First-principles data

## Mn2VO5 [C2/c], for T = 300 K
r²SCAN+U results
frequency below which phonons contribute 50% of κL: 78 cm⁻¹
frequency below which phonons contribute 90% of κL: 286 cm⁻¹

## FeB2 [Pnma], for T = 300 K
DFT (r2SCAN) results
frequency below which phonons contribute 50% of κL: 169 cm⁻¹
frequency below which phonons contribute 90% of κL: 305 cm⁻¹

## MgMn2O4 [I41/amd], at 300 K
r²SCAN+U results
frequency below which phonons contribute 50% of κL: 83 cm⁻¹
frequency below which phonons contribute 90% of κL: 232 cm⁻¹

## MnAsO4 [P21/c], at 600 K
r²SCAN+U results
frequency below which phonons contribute 50% of κL: 73 cm⁻¹
frequency below which phonons contribute 90% of κL: 349 cm⁻¹

## Ca4CeN4 [C2/m], for T = 300 K
DFT (r2SCAN) results
frequency below which phonons contribute 50% of κL: 62 cm⁻¹
frequency below which phonons contribute 90% of κL: 204 cm⁻¹

## Ba2Mg(BO3)2 [R-3m], for T = 600 K
DFT (r2SCAN) results
frequency below which phonons contribute 50% of κL: 84 cm⁻¹
frequency below which phonons contribute 90% of κL: 297 cm⁻¹

## NiIn2GeO6 [R3], for T = 600 K
r²SCAN+U results
frequency below which phonons contribute 50% of κL: 64 cm⁻¹
frequency below which phonons contribute 90% of κL: 151 cm⁻¹

## Ba2Ru3O10 [C2/m], for T = 300 K
DFT (r2SCAN) results
frequency below which phonons contribute 50% of κL: 53 cm⁻¹
frequency below which phonons contribute 90% of κL: 255 cm⁻¹

## AlVAsO6 [P4_2nm], for T = 600 K
r²SCAN+U results
frequency below which phonons contribute 50% of κL: 114 cm⁻¹
frequency below which phonons contribute 90% of κL: 336 cm⁻¹

## Sr2YbTaO6 [P21/c], at 600 K
DFT (r2SCAN) results
frequency below which phonons contribute 50% of κL: 56 cm⁻¹
frequency below which phonons contribute 90% of κL: 175 cm⁻¹

## Ca3GaN3 [Cmcm], at 300 K
DFT (r2SCAN) results
frequency below which phonons contribute 50% of κL: 70 cm⁻¹
frequency below which phonons contribute 90% of κL: 241 cm⁻¹

## WSe2 [P-6m2], for T = 300 K
r²SCAN+rVV10 results
frequency below which phonons contribute 50% of κL: 69 cm⁻¹
frequency below which phonons contribute 90% of κL: 107 cm⁻¹

## PtSnSe4 [P2/m], at 600 K
r²SCAN+rVV10 results
frequency below which phonons contribute 50% of κL: 56 cm⁻¹
frequency below which phonons contribute 90% of κL: 109 cm⁻¹

## Ba2Cu7(AsO4)6 [P-1], for T = 600 K
DFT (r2SCAN) results
frequency below which phonons contribute 50% of κL: 38 cm⁻¹
frequency below which phonons contribute 90% of κL: 160 cm⁻¹

## Sr3Al2As4 [C2/c], for T = 300 K
r²SCAN+rVV10 results
frequency below which phonons contribute 50% of κL: 39 cm⁻¹
frequency below which phonons contribute 90% of κL: 123 cm⁻¹

## AlB2-type HfB2 [P6/mmm], at 300 K
DFT (r2SCAN) results
frequency below which phonons contribute 50% of κL: 118 cm⁻¹
frequency below which phonons contribute 90% of κL: 183 cm⁻¹